Computed values

r2SCAN predicts that a neutral strontium vacancy (14-fold site) in tetragonal Ba4Sr5Ir (I4/mmm) (30-atom host supercell, chemical potentials taken from the elemental phases) has a formation energy of 1.5 eV.
SCAN gives tellurium-site iodine (site 1 of 4) in trigonal TiMoTe4 (P-3m1) (site fraction 1/24) a density of states within about 0.4 eV of the Fermi level of 0.344 states/eV per atom.
r2SCAN predicts that Ni7AgAu4In4 (P-43m) has a reflectance at 589 nm of 48.06 %, an extinction coefficient at 589 nm of 2.621 and an extinction coefficient at 193 nm of 1.927.
r2SCAN gives niobium-site rhenium in A15 Nb3Al (Pm-3n) (site fraction 1/24) a lattice constant a of 5.167 Å, a mean distance from the doped site to its 14 nearest neighbours of 2.963 Å and a change in volume per atom of -0.897 %.
PBEsol predicts that a neutral carbon vacancy (3-fold site) in rhombohedral Hf6C5 (R-3m) (33-atom host supercell) has a density of states within about 0.4 eV of the Fermi level of 0.460 states/eV per atom.
PBEsol predicts that the (001) surface of Ta5Nb2 (I4/mmm) (11.5 Å film) has a work function of 3.7 eV.
r2SCAN predicts that an atomically thin sheet of monoclinic TiSn3S8 (P2/m) (1-layer slab) (remark: doubtful: it includes the strain energy of another functional's geometry) has a formation energy of -0.7 eV/atom.
PBEsol predicts that the (001) surface of monoclinic KAsF6 (C2/m) (thickness t = 12.6 Å) has an electron affinity of 4.2 eV.